Calculated properties

alpha-LaC$_2$ (110), t$_{film}$ = 11.0 Å
functional: PBEsol
work function φ: 2.5 eV

Ni, (111)-oriented slab, ca. 14 Å thick
functional: PBEsol
density of states within about 0.2 eV of the Fermi energy: 1.647 states/eV per atom
spin polarization ratio near the Fermi energy: -79.05 %
highest spin moment of any atom: 0.679 Bohr magnetons

wurtzite AlP (P63mc), (11-20) surface, 7.7 Å film
functional: PBE+D3
CBM depth below vacuum: 3.8 eV

CoPd (P$\bar{3}$m1)
functional: PBE+rVV10L
density of states within about 0.2 eV of the Fermi energy: 0.782 states/eV per atom
mean magnitude of the group velocity on the Fermi surface: 4.038 10⁵ m/s
spin polarization ratio near the Fermi energy: -53.77 %
highest spin moment of any atom: 1.798 Bohr magnetons
lab value: CoPd (phase not stated): ordered moment = 2 μB (for Co, neutron diffraction)